r2SCAN+rVV10 predicts that trifluoroacetylacetone (enol) adsorbed on fluorinated monoclinic HfO2(-111), with 18.3 F per nm² (coverage 0.76 × 10¹⁴ cm⁻², molecular state) (remark: the surface is metastable, as it has a lower form; a bond of the surface opens) has an energy cost of deforming the surface to its adsorbed geometry of 1.35 eV, an adsorbate distortion energy of 0.85 eV, an adsorbate-surface interaction energy relative to the deformed fragments of -3.51 eV and a change in nonlocal dispersion energy on adsorption of -0.41 eV. r2SCAN+rVV10 gives tBuNHNH2 adsorbed on hydroxylated α-Al2O3(0001), with 15.3 bridging OH per nm² (coverage 0.73 × 10¹⁴ cm⁻², molecular state) an energy cost of deforming the surface to its adsorbed geometry of 0.06 eV, an adsorbate distortion energy of 0.05 eV, an adsorbate-surface interaction energy relative to the deformed fragments of -1.02 eV and a change in nonlocal dispersion energy on adsorption of -0.35 eV. r2SCAN+rVV10 predicts that atomic N adsorbed on dried amorphous SiO2, with strained, exposed Si and 1.4 free OH per nm² (coverage of 0.69 nm⁻²) (remark: one small patch, and a learned potential made the glass; the surface is metastable, as it has a lower form; a bond of the surface opens) has an energy cost of deforming the surface to its adsorbed geometry of 2.94 eV, an adsorbate-surface interaction energy relative to the deformed fragments of -4.69 eV, a change in nonlocal dispersion energy on adsorption of -0.06 eV, a change in zero-point energy upon adsorption of 0.10 eV and a harmonic wavenumber of the highest-frequency adsorbate mode of 1039 cm^-1. r2SCAN+rVV10 predicts that AlCl3/Si(111)-(2×2) adatom/rest-atom reconstruction (bare) (coverage 0.65 × 10¹⁴ cm⁻², molecular state) has an energy cost of deforming the surface to its adsorbed geometry of 0.16 eV, an adsorbate distortion energy of 0.62 eV, an adsorbate-surface interaction energy relative to the deformed fragments of -2.72 eV, a change in nonlocal dispersion energy on adsorption of -0.30 eV, a change in zero-point energy upon adsorption of 0.01 eV and a harmonic wavenumber of the highest-frequency adsorbate mode of 507 cm^-1. r2SCAN+rVV10 predicts that EtI adsorbed on bare RuO2(110) (coverage 0.85 × 10¹⁴ cm⁻², molecular state) (remark: the slab's magnetism is unchecked; the slab's magnetism is probably much exaggerated) has an energy cost of deforming the surface to its adsorbed geometry of 0.10 eV, an adsorbate distortion energy of 0.07 eV, an adsorbate-surface interaction energy relative to the deformed fragments of -1.59 eV and a change in nonlocal dispersion energy on adsorption of -0.48 eV. r2SCAN+rVV10 gives Ga(NMe2)3 adsorbed on bare Cu(111) (coverage 0.67 per nm², intact) an energy cost of deforming the surface to its adsorbed geometry of 0.24 eV, an adsorbate distortion energy of 1.57 eV, an adsorbate-surface interaction energy relative to the deformed fragments of -4.08 eV and a change in nonlocal dispersion energy on adsorption of -0.95 eV. r2SCAN+rVV10 predicts that O3 adsorbed on bare Co(0001) (coverage 1.19 per nm², intact) (remark: at best metastable, as a reacted form is lower in r2SCAN+rVV10) has an energy cost of deforming the surface to its adsorbed geometry of 0.28 eV, an adsorbate distortion energy of 0.77 eV, an adsorbate-surface interaction energy relative to the deformed fragments of -4.20 eV, a change in nonlocal dispersion energy on adsorption of -0.21 eV, a change in zero-point energy upon adsorption of 0.01 eV and a harmonic wavenumber of the highest-frequency adsorbate mode of 855 cm^-1. r2SCAN+rVV10 predicts that adsorbed CH2 on β-Si3N4(0001) with surface densities of 6.0 nm⁻² NH2 and 6.0 nm⁻² NH (coverage 0.67 × 10¹⁴ cm⁻², molecular state) (remark: at best metastable, as a reacted form is lower in r2SCAN+rVV10) has an energy cost of deforming the surface to its adsorbed geometry of 0.49 eV, an adsorbate distortion energy of 0.34 eV, an adsorbate-surface interaction energy relative to the deformed fragments of -2.42 eV, a change in nonlocal dispersion energy on adsorption of -0.11 eV, a change in zero-point energy upon adsorption of 0.22 eV and a harmonic wavenumber of the highest-frequency adsorbate mode of 3022 cm^-1. r2SCAN+rVV10 gives octafluorocyclobutane adsorbed on TiN(111), with a full layer of O in the places of the next N (coverage 1.08 × 10¹⁴ cm⁻², molecular state) (remark: an idealized termination) an energy cost of deforming the surface to its adsorbed geometry of 0.00 eV, an adsorbate distortion energy of 0.01 eV, an adsorbate-surface interaction energy relative to the deformed fragments of -0.43 eV and a change in nonlocal dispersion energy on adsorption of -0.33 eV. r2SCAN+rVV10 gives Ti(NMe2)4 adsorbed on bare Ti(0001) (coverage 0.84 × 10¹⁴ cm⁻², molecular state) (remark: the slab's magnetism is unchecked; the slab's magnetism is probably much exaggerated; at best metastable, as a reacted form is lower in r2SCAN+rVV10) an energy cost of deforming the surface to its adsorbed geometry of 0.79 eV, an adsorbate distortion energy of 1.88 eV, an adsorbate-surface interaction energy relative to the deformed fragments of -5.22 eV and a change in nonlocal dispersion energy on adsorption of -0.99 eV. r2SCAN+rVV10 predicts that Ti(OiPr)4 adsorbed on a free sheet of graphene (coverage 0.68 per nm², intact) has an energy cost of deforming the surface to its adsorbed geometry of 0.00 eV, an adsorbate distortion energy of 0.05 eV, an adsorbate-surface interaction energy relative to the deformed fragments of -0.95 eV and a change in nonlocal dispersion energy on adsorption of -0.66 eV. r2SCAN+rVV10 predicts that Pt(MeCp)Me3 adsorbed on fluorinated monoclinic ZrO2(-111), with 18.0 F per nm² (coverage 0.75 per nm², intact) (remark: the surface is metastable, as it has a lower form; a bond of the surface opens) has an energy cost of deforming the surface to its adsorbed geometry of 0.25 eV, an adsorbate distortion energy of 0.04 eV, an adsorbate-surface interaction energy relative to the deformed fragments of -1.05 eV and a change in nonlocal dispersion energy on adsorption of -0.52 eV.